First-principles data

Task: estimate the r2SCAN+rVV10 result for C10H22PPt (P-1).
Answer: H 1s orbital occupancy per atom 0.7 and H 1s-band center vs. VBM (occupied states) -5.02 eV

Task: estimate the r2SCAN+U result for CuCd2(AsO4)2 (P-1).
Answer: As 4p orbital occupancy per atom 1.2, As 4p-band center vs. VBM (occupied states) -4.76 eV, O 2p orbital occupancy per atom 5.1 and O 2p-band center vs. VBM (occupied states) -2.66 eV

Q: What does r2SCAN give for K4TlY3O8 (R-3m)?
A: The Y 4d orbital occupancy per atom is 1.2, the Y 4d-band center vs. VBM (occupied states) is -1.78 eV, the O 2p orbital occupancy per atom is 5.0 and the O 2p-band center vs. VBM (occupied states) is -1.19 eV.

Q: What does r2SCAN give for Sc3AlO (P63/mmc)?
A: The Sc 3d orbital occupancy per atom is 1.8, the scandium 3d band centre (filled states only, Fermi level at zero) is -2.00 eV, the Al 3p orbital occupancy per atom is 2.8, the aluminum 3p band centre (filled states only, Fermi level at zero) is -2.04 eV, the O 2p orbital occupancy per atom is 4.9 and the oxygen 2p band centre (filled states only, Fermi level at zero) is -6.62 eV.

Q: What does r2SCAN+rVV10 give for C14H14CuN8O12 (P-1)?
A: The Cu 3d orbital occupancy per atom is 9.2, the Cu 3d-band center vs. VBM (occupied states) is -1.92 eV, the C 2p orbital occupancy per atom is 2.6, the C 2p-band center vs. VBM (occupied states) is -5.03 eV, the O 2p orbital occupancy per atom is 4.5 and the O 2p-band center vs. VBM (occupied states) is -3.73 eV.

Q: What does r2SCAN give for LaBe3P3 (Pnma)?
A: The La 5d orbital occupancy per atom is 1.9, the La 4f orbital occupancy per atom is 0.2, the lanthanum 4f band centre (filled states only, Fermi level at zero) is -2.02 eV, the P 3p orbital occupancy per atom is 3.7 and the phosphorus 3p band centre (filled states only, Fermi level at zero) is -3.00 eV.

Task: estimate the r2SCAN result for BaFeCoAs2 (I-4m2).
Answer: As 4s orbital occupancy per atom 1.7, arsenic 4s band centre (filled states only, Fermi level at zero) -11.56 eV, As 4p orbital occupancy per atom 4.3 and arsenic 4p band centre (filled states only, Fermi level at zero) -3.61 eV

Task: estimate the r2SCAN result for Ce2PuSb2N2 (C2/m).
Answer: Pu 5f orbital occupancy per atom 5.2, Pu 5f-band center vs. VBM (occupied states) -1.18 eV, Sb 5s orbital occupancy per atom 1.5, Sb 5s-band center vs. VBM (occupied states) -8.85 eV, Sb 5p orbital occupancy per atom 3.4 and Sb 5p-band center vs. VBM (occupied states) -2.01 eV

Q: What does r2SCAN+rVV10 give for La3Sb3N (C2/m)?
A: The La 5d orbital occupancy per atom is 1.8, the lanthanum 5d band centre (filled states only, Fermi level at zero) is -2.61 eV, the La 4f orbital occupancy per atom is 0.2, the lanthanum 4f band centre (filled states only, Fermi level at zero) is -1.95 eV, the Sb 5s orbital occupancy per atom is 1.6 and the antimony 5s band centre (filled states only, Fermi level at zero) is -9.03 eV.

Task: estimate the r2SCAN+rVV10 result for Ba8RhP3Cl4 (R-3m).
Answer: Ba 5p orbital occupancy per atom 6.0, Ba 5p-band center vs. VBM (occupied states) -12.81 eV, Rh 4d orbital occupancy per atom 9.1, Rh 4d-band center vs. VBM (occupied states) -0.53 eV, P 3p orbital occupancy per atom 5.0 and P 3p-band center vs. VBM (occupied states) -0.46 eV

Task: estimate the r2SCAN result for Y2Zr2O5S2 (I4/mmm).
Answer: Y 4d orbital occupancy per atom 1.5, Y 4d-band center vs. VBM (occupied states) -3.40 eV, Zr 4d orbital occupancy per atom 1.8, Zr 4d-band center vs. VBM (occupied states) -4.71 eV, O 2p orbital occupancy per atom 4.9 and O 2p-band center vs. VBM (occupied states) -3.85 eV

Task: estimate the r2SCAN result for Tl2UTe3O12 (R-3m).
Answer: U 5f orbital occupancy per atom 2.6, uranium 5f band centre (filled states only, Fermi level at zero) -2.39 eV, Te 5s orbital occupancy per atom 0.8, tellurium 5s band centre (filled states only, Fermi level at zero) -11.18 eV, Te 5p orbital occupancy per atom 1.2 and tellurium 5p band centre (filled states only, Fermi level at zero) -7.86 eV